Calculated properties

* tetragonal Cu2Ti2Y2O (I4/mmm, No. 139): r2SCAN B_0 110 GPa
* orthorhombic Ir3DySi2 (Imma, No. 74): r2SCAN B_0 219 GPa
* tetragonal Al3Os4Ta (I4/mmm, No. 139): r2SCAN B_0 271 GPa
* HfWB3 (Cmcm): r2SCAN B_0 298 GPa
* trigonal Cd2BaP2 (P-3m1, No. 164): r2SCAN+rVV10 B_0 59 GPa
* monoclinic YSr2Tl3O8 (P21/m, No. 11): r2SCAN B_0 120 GPa
* orthorhombic Tc2LuGeC (Cmcm, No. 63): r2SCAN B_0 179 GPa
* TiCrB3 (Cmcm): r2SCAN B_0 205 GPa
* LiHf3Re2 (Fd-3m): r2SCAN B_0 156 GPa
* cubic Re4Nb3Zr (Im-3m, No. 229): r2SCAN B_0 258 GPa
* orthorhombic CoTa8Si3 (Cmme, No. 67): r2SCAN B_0 230 GPa
* trigonal Au2Ca4O9 (P-3c1, No. 165): r2SCAN B_0 114 GPa
* tetragonal InPt5Te2 (I4/mmm, No. 139): r2SCAN B_0 45 GPa
* tetragonal PtMg2Sc2 (I4/mmm, No. 139): r2SCAN B_0 65 GPa
* hexagonal CoTa2B3 (P6/mmm, No. 191): r2SCAN B_0 300 GPa
* tetragonal Cd5OS4 (P-4m2, No. 115): r2SCAN+rVV10 B_0 71 GPa
* hexagonal BeTi3Hf3Ge2 (P-62m, No. 189): r2SCAN B_0 138 GPa
* Cu2Mg7S8 (P-3m1): PBEsol B_0 82 GPa
* tetragonal ordered In0.75Ga0.25N (I-42m, No. 121): r2SCAN B_0 152 GPa
* orthorhombic TaZrSi (Fmmm, No. 69): r2SCAN B_0 175 GPa
* orthorhombic La3S4Br (Pnma, No. 62): r2SCAN+rVV10 B_0 59 GPa
* hexagonal AlNiHf (P-62m, No. 189): r2SCAN B_0 158 GPa
* orthorhombic YB2C4 (Ibam, No. 72): PBEsol B_0 174 GPa
* MgS2 (Pa-3): r2SCAN B_0 66 GPa